- Pd₄CdSi₂ [P4₂/mnm, #136]: DFT-r2SCAN shear modulus 40 GPa, Young's modulus 109 GPa
- Cu8Cd3PdSn4Te8Se8 [Imm2]: r2SCAN+rVV10 shear modulus 17 GPa, Young's modulus 46 GPa
- Ta₃Mo₃N₄ [P4mm, #99]: DFT-r2SCAN shear modulus 180 GPa, Young's modulus 457 GPa
- Co₃Ni₅ [Cmmm, #65]: DFT-r2SCAN shear modulus 77 GPa, Young's modulus 207 GPa
- Hf₄CN₂ [C2/m, #12]: DFT-r2SCAN shear modulus 136 GPa, Young's modulus 339 GPa
- GdMgNi₃B [P6/mmm, #191]: r2SCAN+rVV10 shear modulus 61 GPa, Young's modulus 158 GPa
- Fe₂Co₃Si [P3̄m1, #164]: DFT-r2SCAN shear modulus 122 GPa, Young's modulus 307 GPa
- TlCuHfSe₃ [Cmcm, #63]: r2SCAN+rVV10 shear modulus 27 GPa, Young's modulus 68 GPa
- RbLuZnSe₃ [Cmcm, #63]: DFT-r2SCAN shear modulus 17 GPa, Young's modulus 42 GPa
- Cs2K2Au [P4/mmm]: DFT-r2SCAN shear modulus 3 GPa, Young's modulus 7 GPa
- Nd2Cd7 [P-3m1]: DFT-r2SCAN shear modulus 16 GPa, Young's modulus 44 GPa
- Ta₂MoOs [Fm3̄m, #225]: DFT-r2SCAN shear modulus 144 GPa, Young's modulus 369 GPa
- Sr2YTaO6 [P21/c]: r2SCAN+rVV10 shear modulus 81 GPa, Young's modulus 206 GPa
- CaV2O6 [C2/m]: DFT-r2SCAN shear modulus 43 GPa, Young's modulus 106 GPa
- WC-type HfS [P-6m2]: DFT-r2SCAN shear modulus 101 GPa, Young's modulus 251 GPa
- V3MoO6 [R-3]: r2SCAN+U shear modulus 71 GPa, Young's modulus 190 GPa